{"formula": "TaN (10-10) (P-62m)/TiN (100), lattice match 2", "xc": "r²SCAN+rVV10", "W_sep [J m⁻²]": 3.21, "shortest interatomic distance across the interface [Å]": 2.07, "ΔΦ (film relative to the substrate) [eV]": 1.60}
{"formula": "Mg (0001)/Zr5Si3 (10-10)", "xc": "r²SCAN+rVV10", "W_sep [J m⁻²]": 2.32, "shortest interatomic distance across the interface [Å]": 2.67, "ΔΦ (film relative to the substrate) [eV]": 0.314}
{"formula": "P21/m PbTi3O7(001) on F-43m GaP(111)B, fit 2", "xc": "r²SCAN+rVV10", "W_sep [J m⁻²]": 1.19, "shortest interatomic distance across the interface [Å]": 1.89, "interface dipole potential step ΔV [eV]": -0.0619}
{"formula": "P63/mmc InSe(0001) on P4mm PbTiO3(100)", "xc": "r²SCAN+rVV10", "W_sep [J m⁻²]": 0.339, "shortest interatomic distance across the interface [Å]": 3.08, "interface dipole potential step ΔV [eV]": -0.0599}
{"formula": "PtSi (101)/CoPt (100)", "xc": "r²SCAN+rVV10", "W_sep [J m⁻²]": 3.93, "shortest interatomic distance across the interface [Å]": 2.26, "ΔΦ (film relative to the substrate) [eV]": 0.368}
{"formula": "RbLaS2 (0001)/CuPN2 (100), lattice match 3", "xc": "r²SCAN+rVV10", "W_sep [J m⁻²]": 0.505, "shortest interatomic distance across the interface [Å]": 2.96, "interface dipole potential step ΔV [eV]": -2.81}
{"formula": "I4/mmm In(001) on Pm-3m PrCd(110)", "xc": "r²SCAN+rVV10", "W_sep [J m⁻²]": 1.73, "shortest interatomic distance across the interface [Å]": 3.09, "ΔΦ (film relative to the substrate) [eV]": 0.531}
{"formula": "orthorhombic perovskite-structured LaScO3 (100) with a Ti (0001) overlayer", "xc": "r²SCAN+rVV10", "remark": "this method failed a lab check: a work of adhesion's change between two substrates", "W_sep [J m⁻²]": 2.28, "W_adh (upper limit 2 × metal surface energy) [J m⁻²]": 2.28, "Young contact angle θ_Y [°]": 93.0}
{"formula": "Al (111)/Cu2CdSnTe4 (101), lattice match 4", "xc": "r²SCAN+rVV10", "remark": "this method failed a lab check: work of separation", "W_sep [J m⁻²]": 1.02}
{"formula": "CsBr (110)/InAs (110)", "xc": "r²SCAN+rVV10", "W_sep [J m⁻²]": 0.323, "shortest interatomic distance across the interface [Å]": 3.33, "interface dipole potential step ΔV [eV]": -1.68}
{"formula": "I4/mcm Co2B(110) on Fm-3m Rh(111)", "xc": "r²SCAN+rVV10", "W_sep [J m⁻²]": 4.87, "shortest interatomic distance across the interface [Å]": 2.38, "ΔΦ (film relative to the substrate) [eV]": -0.236}
{"formula": "MoSi2 (001)/ZrAl3 (001)", "xc": "r²SCAN+rVV10", "W_sep [J m⁻²]": 3.15, "shortest interatomic distance across the interface [Å]": 2.50, "ΔΦ (film relative to the substrate) [eV]": 0.363}
{"formula": "cubic BN (110)/Rh2O3 (001)", "xc": "r²SCAN+rVV10", "W_sep [J m⁻²]": 1.97, "shortest interatomic distance across the interface [Å]": 1.46, "interface dipole potential step ΔV [eV]": -0.0432}
{"formula": "Fe4N (100)/SrTiO3 (100)", "xc": "r²SCAN+rVV10", "remark": "this method failed a lab check: work of separation", "W_sep [J m⁻²]": 3.23}
{"formula": "hexagonal CdS (10-10)/SnSe (100) (Pnma)", "xc": "r²SCAN+rVV10", "W_sep [J m⁻²]": 0.423, "shortest interatomic distance across the interface [Å]": 2.76, "interface dipole potential step ΔV [eV]": 0.712}
{"formula": "WB2 (0001)/Cu2CdSnTe4 (001)", "xc": "r²SCAN+rVV10", "remark": "this method failed a lab check: work of separation", "W_sep [J m⁻²]": 2.46}
{"formula": "RuB2 (100)/Ru (0001)", "xc": "r²SCAN+rVV10", "W_sep [J m⁻²]": 4.60, "shortest interatomic distance across the interface [Å]": 2.10, "ΔΦ (film relative to the substrate) [eV]": 0.0265}
{"formula": "GaAs (100)/BaO (100)", "xc": "r²SCAN+rVV10", "W_sep [J m⁻²]": 1.16, "shortest interatomic distance across the interface [Å]": 1.92, "interface dipole potential step ΔV [eV]": 3.02}
{"formula": "P-3m1 Ta2C(0001) on P42/nmc HfO2(101)", "xc": "r²SCAN+rVV10", "remark": "this method failed a lab check: work of separation", "W_sep [J m⁻²]": 2.15}
{"formula": "R-3m CdCl2(0001) on R3m KNO3(11-20)", "xc": "r²SCAN+rVV10", "W_sep [J m⁻²]": 0.149, "shortest interatomic distance across the interface [Å]": 3.01, "interface dipole potential step ΔV [eV]": -0.0660}
{"formula": "Ta-terminated ε-Fe2N-structured Ta2N (10−11) with a Mo (110) overlayer", "xc": "r²SCAN+rVV10", "W_sep [J m⁻²]": 4.85, "W_adh (upper limit 2 × metal surface energy) [J m⁻²]": 4.85, "Young contact angle θ_Y [°]": 64.0, "equilibrium interface separation d_eq [Å]": 1.86}
{"formula": "Pt3Ge (101)/Nb4AlC3 (0001)", "xc": "r²SCAN+rVV10", "W_sep [J m⁻²]": 4.82, "shortest interatomic distance across the interface [Å]": 2.75, "ΔΦ (film relative to the substrate) [eV]": 0.847}
{"formula": "TmAu (110)/α-W (110), lattice match 3", "xc": "r²SCAN+rVV10", "W_sep [J m⁻²]": 3.41, "shortest interatomic distance across the interface [Å]": 2.66, "ΔΦ (film relative to the substrate) [eV]": -1.47}
{"formula": "TiO2 (112) (I41/amd)/CaO (100)", "xc": "r²SCAN+rVV10", "W_sep [J m⁻²]": 0.395, "shortest interatomic distance across the interface [Å]": 2.53, "interface dipole potential step ΔV [eV]": 0.926}